First-principles data

Within HSE06 hybrid DFT, an added Al atom (bonded to 5 O at 1.77 to 2.06 Å; 2.1 Å into the amorphous HfO2 from the interface) at an O vacancy with 2 Al in place of 2 Hf beside it (charge 0; 1.1 Å into the amorphous HfO2 from the interface) in a stack of HfO2 on In3GaZn2O8 (both amorphous) (remark: one small model of the interface; includes a wider rearrangement of the stack; atoms move off their sites) is found to have a net charge on Al from ground-state IAO population analysis of 1.19 e.

An Al atom (bonded to 3 O at 1.67 to 1.78 Å and 1 F at 1.76 Å; bonded to the added F; 1.2 Å into the amorphous Al2O3 from the interface) at an O vacancy with added 2 F (charge 0; 1.8 Å into the amorphous Al2O3 from the interface) in a stack of Al2O3 on SiO2 (both amorphous) was studied in HSE06 hybrid DFT (remark: one small model of the interface; includes a wider rearrangement of the stack), where its net charge on Al from ground-state IAO population analysis equals 1.43 e.